{"compound": "Ta3MoS8", "space_group": "Cm, monoclinic", "method": "r²SCAN+rVV10", "density [g/cm³]": 6.47, "energy above competing phases [meV/atom]": 7, "cohesive energy [eV/atom]": 5.79, "states at Fermi level [per eV per atom]": 0.23}
{"compound": "CoNiSn", "space_group": "P63/mmc, hexagonal", "method": "r2SCAN meta-GGA", "calculated band gap [eV]": 0.00}
{"compound": "Re3Ge", "space_group": "R-3c, rhombohedral", "method": "r2SCAN meta-GGA", "formation energy [eV per atom]": 0.30}
{"compound": "CoBe2", "space_group": "I4/mmm, tetragonal", "method": "r2SCAN meta-GGA", "volume [Å³ per atom]": 8.3}
{"compound": "Cs2SrFeI5F", "space_group": "Cm, monoclinic", "method": "r²SCAN+U", "magnetic moment [μB per atom]": 0.00}
{"compound": "ZrSnW2N6", "space_group": "P1, triclinic", "method": "r²SCAN+rVV10", "calculated band gap [eV]": 0.00}
{"compound": "MgAl2Se4 (101) surface", "space_group": "Pm, monoclinic", "method": "r2SCAN meta-GGA", "remark": "perhaps lowered by a distortion", "surface energy [J/m²]": 0.35}
{"compound": "SrCuC", "space_group": "P1, triclinic", "method": "r2SCAN meta-GGA", "remark": "the magnetic order is undecided", "largest atomic moment [μB]": 0.06, "magnetisation [T]": 0.01, "size of the spin polarisation at Fermi level [%]": 1}
{"compound": "SrCa4Si2", "space_group": "Pmc21, orthorhombic", "method": "r2SCAN meta-GGA", "density [g/cm³]": 2.30, "energy above competing phases [meV/atom]": 36, "cohesive energy [eV/atom]": 3.21, "states at Fermi level [per eV per atom]": 0.10}
{"compound": "HfWO4", "space_group": "P21/c, monoclinic", "method": "r2SCAN meta-GGA", "bulk modulus [GPa]": 259}
{"compound": "Sc27WIn6Al20", "space_group": "Pm-3m, cubic", "method": "DFT (PBEsol)", "magnetic moment [μB per atom]": 0.00}
{"compound": "ZnBe2Si3N6", "space_group": "Cm, monoclinic", "method": "r2SCAN meta-GGA", "magnetic moment [μB per atom]": 0.00}
{"compound": "MgMn2N2", "space_group": "P42/nmc, tetragonal", "method": "r2SCAN meta-GGA", "bulk modulus [GPa]": 112}
{"compound": "Pt16Si15As", "space_group": "Pm", "method": "r2SCAN meta-GGA", "formation energy [eV per atom]": -0.65}
{"compound": "NaAlGe", "space_group": "Pnma", "method": "HSEsol", "calculated band gap [eV]": 0.43}
{"compound": "FeInO2F2", "space_group": "I41md", "method": "r2SCAN meta-GGA", "density [g/cm³]": 5.49, "energy above competing phases [meV/atom]": 110, "cohesive energy [eV/atom]": 4.52}
{"compound": "ScAg3GaBi3", "space_group": "Pm", "method": "r²SCAN+rVV10", "volume [Å³ per atom]": 23.2}
{"compound": "Ti2Ga2N", "space_group": "P21/m, monoclinic", "method": "r2SCAN meta-GGA", "calculated band gap [eV]": 0.00}
{"compound": "Cs3AgTe", "space_group": "P4/nmm", "method": "r2SCAN meta-GGA", "density [g/cm³]": 3.92, "cohesive energy [eV/atom]": 2.12}
{"compound": "Ag2RhSiSe5", "space_group": "P21/m", "method": "HSE06+D3", "formation energy [eV per atom]": -0.38}
{"compound": "Ti4MnGa3 (421) surface", "space_group": "P4/mmm, tetragonal", "method": "r2SCAN meta-GGA", "surface energy [J/m²]": 1.79}
{"compound": "CrGe2O6", "space_group": "Fdd2", "method": "r²SCAN+U", "density [g/cm³]": 5.78, "energy above competing phases [meV/atom]": 21}
{"compound": "NiAs-type MgTe", "space_group": "P63/mmc", "system": "(21-30) surface", "method": "r²SCAN+rVV10", "surface energy [J/m²]": 0.60}
{"compound": "Cu4Si3", "space_group": "R-3m, rhombohedral", "method": "r2SCAN meta-GGA", "formation energy [eV per atom]": 0.11}